Simulation summary

According to DFT-PBEsol, hexagonal ordered Hf0.5Zr0.5N [No. 187] (remark: doubtful) has a Fermi velocity averaged over the Fermi surface of 4.778 10⁵ m/s.
According to r2SCAN+rVV10, trigonal GaBNSb [No. 156] (remark: doubtful) has a Fermi velocity averaged over the Fermi surface of 9.416 10⁵ m/s.
According to DFT-PBEsol, orthorhombic CuAg2Co [No. 25] ((001) plane strained biaxially by -3%) (remark: doubtful) has a Fermi velocity averaged over the Fermi surface of 2.845 10⁵ m/s.
At the DFT-PBE level, cubic Al3Cu [No. 221] (remark: doubtful) shows a Fermi velocity averaged over the Fermi surface of 12.86 10⁵ m/s, a ν_VRH of 0.333 and a vL (polycrystal) of 5.955 km/s.
According to PW91, TaInO2 [P-6m2] (remark: doubtful) has a Fermi velocity averaged over the Fermi surface of 4.795 10⁵ m/s.
At the DFT-r2SCAN level, hexagonal NiCu [No. 187] (at 2.5 gigapascals) shows a Fermi velocity averaged over the Fermi surface of 3.725 10⁵ m/s.
According to optB86b-vdW, tetragonal Bi2GaTl [No. 123] (remark: doubtful) has a Fermi velocity averaged over the Fermi surface of 6.328 10⁵ m/s.
According to PW91, tetragonal InCuPt2 [No. 123] (uniaxial [100] strain of +1%) (remark: doubtful) has a Fermi velocity averaged over the Fermi surface of 5.707 10⁵ m/s.
At the DFT (LDA) level, CdMnO2 [R-3m] (at 15 GPa) shows a Fermi velocity averaged over the Fermi surface of 2.406 10⁵ m/s and a maximum atom-resolved spin moment of 4.315 Bohr magnetons.
According to vdW-DF, trigonal In2NAs [No. 156] (remark: doubtful) has a Fermi velocity averaged over the Fermi surface of 3.180 10⁵ m/s.
According to DFT-PBEsol, tetragonal CaNa [No. 123] (in the unit cell of SrCa) (remark: doubtful) has a Fermi velocity averaged over the Fermi surface of 5.607 10⁵ m/s.
At the AM05 level, tetragonal SnIn2Ca [No. 123] (in the unit cell of CaSnPb2) (remark: doubtful) shows a Fermi velocity averaged over the Fermi surface of 6.949 10⁵ m/s.
According to PW91, TiCoCu2 [Pmmm] has a Fermi velocity averaged over the Fermi surface of 3.168 10⁵ m/s, a spin polarization ratio near the Fermi energy of -21.26 % and a maximum atom-resolved spin moment of 0.684 Bohr magnetons.
According to DFT-PBE, cubic PtMoTi2 [No. 225] has a Fermi velocity averaged over the Fermi surface of 3.414 10⁵ m/s.
According to DFT-PBEsol, ZnCo2Ge [Fm-3m] (on the lattice of FeCo2Ge) has a Fermi velocity averaged over the Fermi surface of 2.667 10⁵ m/s and a maximum atom-resolved spin moment of 0.091 Bohr magnetons.
At the rSCAN level, δ-TaN [Fm-3m] (remark: doubtful) shows a Fermi velocity averaged over the Fermi surface of 10.68 10⁵ m/s.